Computed values

Formula & Space group & System & Functional & Remark & Result \\
\hline
ordered PbZr0.5Ti0.5O3 & R3m, No. 160 & arsenic-for-zirconium substitution (As_Zr) & r2SCAN & - & minimum As–O interatomic distance in charge state +1 1.80 Å; distance of the As atom from the lattice site, charge +1 0.22 Å; minimum As–O interatomic distance in charge state -1 1.79 Å; distance of the As atom from the lattice site, charge -1 0.32 Å \\
CC(O)CCO_ads on molybdenum (321) & - & - & rev-vdW-DF2 & - & shortest C–Mo bond length between adsorbate and surface 2.11 Å; shortest O–Mo bond length between adsorbate and surface 2.14 Å; longest C–C bond in the adsorbed species 1.46 Å; maximum C-O bond length within the adsorbate 1.40 Å \\
alpha-GaN & - & interstitial silver (Ag_i), most stable geometry for each charge state & DD-r2SCAN & not checked against measurements & relaxation volume in charge state +1 with the Fermi level at the valence band maximum 19.1 Å^3; ΔV_rel (q = +1, E_F = E_C) 25.1 Å^3; formation energy shift per percent of tensile biaxial (001) strain, q = +1, at E_F = E_V -335 meV/%; strain derivative of the defect formation energy for uniaxial stress along [100] (tensile strain positive), charge state +1, E_F at the VBM, minimum over defect orientations -118 meV/%; max. dE_f/dε over orientations (uniaxial stress ∥ [100], tensile ε > 0, q = +1, E_F = E_VBM) -102 meV/% \\
gaseous CHClI2⁻ & - & doublet, in loosely held pieces, anion of: chlorodiiodomethane & ωB97X-D3(BJ) & - & d(C–H) 1.094 Å; d(C–Cl) 1.699 Å; shortest C–I distance 2.047 Å \\
a free-standing (10-10) film of 6 cation layers cut from wurtzite (P63mc) AlN & - & in-plane lattice relaxed, with areas as cut, bare & HSE06 on r2SCAN+rVV10 geometries & not checked against measurements & surface energy per unit area (mean of both faces) 2.3 J/m2; energy difference ΔE relative to the bulk P63mc wurtzite polymorph 375.7 meV per cation; magnitude of the vacuum potential step across the slab 0.00 eV \\
electron-attachment-induced dissociation of C2H2 gas into the CH⁻ anion and neutral CH & - & parent molecule: acetylene & ωB97M-V//ωB97X-D3(BJ) & not checked against measurements & thermodynamic energy threshold E_thr at 0 K 8.58 eV \\
amorphous mixed oxide of indium, gallium and zinc in the atomic proportions 2:1:2 & - & In atom (bonded to 6 O at 2.09 to 2.33 Å), defect-free quenched configuration #2 & r2SCAN & such values missed their lab check, which had only other elements; a learned potential made the glass & C_Q(¹¹⁵In) -202 MHz; quadrupolar asymmetry 0.89 \\
gas-phase dissociative electron attachment e⁻ + c-Si5H10 → H9Si5 (SMILES [SiH]1[SiH2][SiH2][SiH2][SiH2]1) + H⁻ & - & parent molecule: cyclopentasilane & B2GP-PLYP-D3(BJ)//ωB97X-D3(BJ) & not checked against measurements & thermodynamic energy threshold E_thr at 0 K 3.04 eV \\
amorphous ternary In-Zn-O oxide, In:Zn = 1:5 by atom count & - & - & r2SCAN & a learned potential made the glass & share of linked metal-oxygen polyhedra that share a corner 85 %; share of linked metal-oxygen polyhedra that share an edge 15 %; share of linked metal-oxygen polyhedra that share a face 0 % \\
CH4_ads → CH3_ads + H_ads on aluminum-terminated Al3Ta(110) & - & - & harmonic transition-state theory on RPBE//rev-vdW-DF2 & - & log10 of the forward rate constant in s⁻¹ at 200 °C -7.0; log10 of the forward rate constant in s⁻¹ at 300 °C -3.9; log10 of the forward rate constant in s⁻¹ at 400 °C -1.8; log10 of the reverse rate constant in s⁻¹ at 300 °C, per site at unit coverages 2.8; base-10 logarithm of the reactive sticking coefficient at 300 °C -17.0 \\
CO → C + O (gas phase) & - & - & r2SCAN-D4//ωB97X-D3(BJ) & not checked against measurements & energy required to break the bond at T = 0 K 10.92 eV \\
rutile-type TiO2 with 2 substitutional La on the Ti sublattice and 1 vacancy on the O sublattice per 8-formula-unit cell & - & SnO2-clamped (110) epitaxial film, most stable arrangement identified, space group P1, ideal rutile axis convention with a ≤ b, fixed-strain monodomain values at 0 K & r2SCAN+rVV10 with PBEsol's Born charges and ε∞ & this method missed its lab check; the rutile cell is probably only metastable; the rutile cell is partly reconstructed; functionals disagree on how polar it is; for one orientation of the dopants; undoped rutile TiO2 comes out much too soft & through-thickness large-signal dielectric constant κ for a ±1 MV/cm field swing 16.0; induced out-of-plane polarisation at a field of 1 MV/cm, in the stiffer sense 1.33 μC cm⁻²; out-of-plane energy storage density at 1 MV/cm (stiffer polarity) 0.66 J/cm³ \\
α-cristobalite SiO2(101) surface with 4.9 single silanol groups/nm² & - & reaction O-SiH3* + H → O-SiH2* + H2 (hydrogen abstraction by a radical; following O-H* + SiH3(NiPr2) → O-SiH3* + HNiPr2; the grafted Si is bonded to one O of the surface), cell area 1.63 nm² & HSE06-D3(BJ)//r2SCAN+rVV10 with a CCSD(T) cluster correction & not checked against measurements & ΔE_rxn (separated reactants → separated products) -0.49 eV; reaction energy ΔE_r before product desorption, referenced to the separated reactants -0.57 eV; desorption energy of the gaseous byproduct 0.08 eV \\
amorphous InGaZnO4 (cooled at 3 K/ps) & - & O atom (bonded to 1 In, 1 Ga and 2 Zn; 3.91 Å from the defect) at interstitial H (charge -1; as H on metal; nearest metals Ga at 1.7 Å, Zn at 1.9 Å, Ga at 2.4 Å, Ga at 2.6 Å and Ga at 3.2 Å) & LAK on r2SCAN geometries & such values missed their lab check; a learned potential made the glass; usually not the lowest form at this charge & ¹⁷O quadrupolar coupling constant C_Q -2.83 MHz \\
Ti5Si3(10-11) slab & P6_3/mcm, No. 193 & outer planes as cut: Ti2/Si/Ti/TiSi at depths of 0.0/0.6/0.7/1.0 Å & rev-vdW-DF2 & not checked against measurements & surface energy per unit area (at mid-range chemical potentials) 2.4 J/m2; surface energy per unit area (Si-poor limit) 2.3 J/m2; surface energy per unit area (Si-rich limit) 2.5 J/m2 \\
hydroxyl-covered wurtzite ZnO(0001) (bridging OH coverage 5.6 nm⁻²) & - & inhibitor layer of aniline (bound by aniline + OH* → C6H6N* + H2O), 1.44 nm² supercell, coverage of 0.7 molecules/nm² & r2SCAN+rVV10 & - & fraction of surface area covered by the molecules' vdW spheres 0.22; largest opening diameter 8.3 Å; ⟨z_top⟩ of the adsorbed molecules relative to the surface 4.0 Å \\